Computed values

NbOI2-type NbOFCl monolayer, Cl/F bridge-ordered, metals dimerized across Cl, geometry optimization started from a polar phase by DFT (r2SCAN) (remark: not checked against measurements; another form is lower than the polar one) → lattice constant along the M–O chain axis 3.868 Å, periodicity along the halogen-bridged axis 6.249 Å, geometric thickness (between the outermost planes of atomic centers) 3.89 Å, metal dimerization, long minus short metal-metal distance across the halogen bridges 0.409 Å, 2D polarisation P∥ parallel to the layer 153 pC/m, effective charge per metal atom averaged over the polar displacement 9.8 e
NbOI2-type TaOBrI monolayer, Br above / I below, geometry optimization started from a polar phase by DFT (r2SCAN) (remark: not checked against measurements; it has no polar well) → lattice constant along the M–O chain axis 3.859 Å, periodicity along the halogen-bridged axis 7.247 Å, geometric thickness (between the outermost planes of atomic centers) 4.42 Å, metal dimerization, long minus short metal-metal distance across the halogen bridges 1.204 Å, ΔV (vacuum above minus vacuum below) -0.614 V
monolayer NbOI2 in the NbOI2-type structure, strain of +4% along the metal-oxygen chains, halogen-bridged lattice constant held, relaxed from polar initial positions by r²SCAN+rVV10 (remark: not checked against measurements) → lattice constant along the M–O chain axis 4.050 Å, periodicity along the halogen-bridged axis 7.511 Å, geometric thickness (between the outermost planes of atomic centers) 4.57 Å, metal dimerization, long minus short metal-metal distance across the halogen bridges 1.260 Å, 2D polarisation P∥ parallel to the layer 210 pC/m, effective charge per metal atom averaged over the polar displacement 8.2 e